crystal & case & method & remark & result \\
\hline
the reaction Al(CH3)3* + TaBr5* → Al(CH3)3Br* + TaBr4* on Al-terminated Al3Ta(110) & - & harmonic transition-state theory on RPBE//rev-vdW-DF2 & close to its periodic image, so may depend on the cell's size; only an estimate, as no saddle converged; further bonds break past the saddle & lg(k$_{f}$/s⁻¹) at 200 °C, site-normalised, unit coverages 1.3; lg(k$_{f}$/s⁻¹) at 300 °C, site-normalised, unit coverages 3.2; lg(k$_{f}$/s⁻¹) at 400 °C, site-normalised, unit coverages 4.5; log10(k$_{rev}$/s⁻¹) at 300 °C, per site at unit coverages -6.7 \\
CH$_{2}$C(O)CHCHCH* + O* → CH$_{2}$C(O)CHCCH* + OH* on Mo(110) & - & harmonic transition-state theory on rev-vdW-DF2 & this method missed its lab check on barriers & lg(k$_{f}$/s⁻¹) at 200 °C, site-normalised, unit coverages -2.4; lg(k$_{f}$/s⁻¹) at 300 °C, site-normalised, unit coverages 0.3; lg(k$_{f}$/s⁻¹) at 400 °C, site-normalised, unit coverages 2.3; log10(k$_{rev}$/s⁻¹) at 300 °C, per site at unit coverages 5.9 \\
RuCl₄* + H* → RuCl₃* + HCl* on Ru/Si-terminated CsCl-type RuSi(110) & - & harmonic transition-state theory on rev-vdW-DF2 & this method missed its lab check on barriers; only an estimate, as no saddle converged & lg(k$_{f}$/s⁻¹) at 200 °C, site-normalised, unit coverages 2.3; lg(k$_{f}$/s⁻¹) at 300 °C, site-normalised, unit coverages 4.3; lg(k$_{f}$/s⁻¹) at 400 °C, site-normalised, unit coverages 5.8; log10(k$_{rev}$/s⁻¹) at 300 °C, per site at unit coverages 10.0 \\
bond scission of adsorbed CCHCHCHC that gives CHCHC* and CHC* on the Si-terminated (110) surface of Mo$_{3}$Si & - & harmonic transition-state theory on rev-vdW-DF2 & this method missed its lab check on barriers & decadic logarithm of the forward rate coefficient in s⁻¹ at 200 °C 0.4; decadic logarithm of the forward rate coefficient in s⁻¹ at 300 °C 2.5; decadic logarithm of the forward rate coefficient in s⁻¹ at 400 °C 4.0; log10(k$_{rev}$/s⁻¹) at 300 °C, per site at unit coverages 2.0 \\
CH$_{3}$C(O)CHC(CH$_{2}$)O* → CH$_{2}$C(O)CHC(CH$_{2}$)O* + H* on Co(0001) & - & harmonic transition-state theory on r²SCAN+rVV10//rev-vdW-DF2 & the same calculation in rev-vdW-DF2 missed its lab check on barriers & decadic logarithm of the forward rate coefficient in s⁻¹ at 200 °C 4.1; decadic logarithm of the forward rate coefficient in s⁻¹ at 300 °C 5.7; decadic logarithm of the forward rate coefficient in s⁻¹ at 400 °C 6.8; log10(k$_{rev}$/s⁻¹) at 300 °C, per site at unit coverages 2.7 \\
O$_{2}$* dissociation to 2 O* on CH$_{2}$CHCH$_{2}$/Ir(111) at a coverage of 2.9 CH$_{2}$CHCH$_{2}$/nm² & A = 1.03 nm² & harmonic transition-state theory on r²SCAN+rVV10//rev-vdW-DF2 & the same calculation in rev-vdW-DF2 missed its lab check on clean surfaces' barriers & decadic logarithm of the forward rate coefficient in s⁻¹ at 200 °C 11.5; decadic logarithm of the forward rate coefficient in s⁻¹ at 300 °C 11.8; decadic logarithm of the forward rate coefficient in s⁻¹ at 400 °C 12.0; log10(k$_{rev}$/s⁻¹) at 300 °C, per site at unit coverages -10.1 \\
NH$_{3}$* dissociation to NH$_{2}$* and H* on the Mo/N termination of β-Mo$_{2}$N(001) & - & harmonic transition-state theory on RPBE//rev-vdW-DF2 & the program warned about an electronic state & decadic logarithm of the forward rate coefficient in s⁻¹ at 200 °C 1.5; decadic logarithm of the forward rate coefficient in s⁻¹ at 300 °C 3.4; decadic logarithm of the forward rate coefficient in s⁻¹ at 400 °C 4.8 \\
the reaction CHCHC* → CHC* + CH* on Ru(10-11) & - & harmonic transition-state theory on r²SCAN+rVV10//rev-vdW-DF2 & the same calculation in rev-vdW-DF2 missed its lab check on barriers & decadic logarithm of the forward rate coefficient in s⁻¹ at 200 °C 7.4; decadic logarithm of the forward rate coefficient in s⁻¹ at 300 °C 8.4; decadic logarithm of the forward rate coefficient in s⁻¹ at 400 °C 9.1; log10(k$_{rev}$/s⁻¹) at 300 °C, per site at unit coverages 1.0 \\
Si$_{2}$H$_{6}$* → 2 SiH$_{3}$* on Cl-precovered Rh(111) (4.0 Cl/nm²) & A = 1.01 nm² & harmonic transition-state theory on RPBE//rev-vdW-DF2 & it may split as it lands; the path may rise further; only an estimate, as no saddle converged; further bonds break past the saddle; the reactant is unbound in this method, so this means little & decadic logarithm of the forward rate coefficient in s⁻¹ at 200 °C 10.6; decadic logarithm of the forward rate coefficient in s⁻¹ at 300 °C 10.8; decadic logarithm of the forward rate coefficient in s⁻¹ at 400 °C 10.9 \\
dissociation of adsorbed SiH$_{2}$Br$_{2}$ into SiHBr$_{2}$* and H* on Si-terminated t-MoSi$_{2}$(112) (tetragonal) & - & harmonic transition-state theory on optB88-vdW//rev-vdW-DF2 & the same calculation in rev-vdW-DF2 missed its lab check on barriers & decadic logarithm of the forward rate coefficient in s⁻¹ at 200 °C 7.9; decadic logarithm of the forward rate coefficient in s⁻¹ at 300 °C 8.7; decadic logarithm of the forward rate coefficient in s⁻¹ at 400 °C 9.2; log10(k$_{rev}$/s⁻¹) at 300 °C, per site at unit coverages -1.5; log10 of the reaction probability per gas-surface collision at 300 °C -3.3 \\
the reaction CH3CH2I* → CH3CHI* + H* on Cu(111) & - & harmonic transition-state theory on r²SCAN+rVV10//rev-vdW-DF2 & the same calculation in rev-vdW-DF2 missed its lab check on barriers & decadic logarithm of the forward rate coefficient in s⁻¹ at 200 °C -0.8; decadic logarithm of the forward rate coefficient in s⁻¹ at 300 °C 1.5; decadic logarithm of the forward rate coefficient in s⁻¹ at 400 °C 3.2; log10(k$_{rev}$/s⁻¹) at 300 °C, per site at unit coverages 5.3; log10 of the reaction probability per gas-surface collision at 300 °C -7.1 \\
the reaction NiCp(NO)* → Ni(Cp)* + NO* on Ni/Si-terminated NiSi(111) & - & harmonic transition-state theory on rev-vdW-DF2 & this method missed its lab check on barriers & decadic logarithm of the forward rate coefficient in s⁻¹ at 200 °C 10.0; decadic logarithm of the forward rate coefficient in s⁻¹ at 300 °C 10.4; decadic logarithm of the forward rate coefficient in s⁻¹ at 400 °C 10.8; log10(k$_{rev}$/s⁻¹) at 300 °C, per site at unit coverages 2.3; log10 of the reaction probability per gas-surface collision at 300 °C 0.0 \\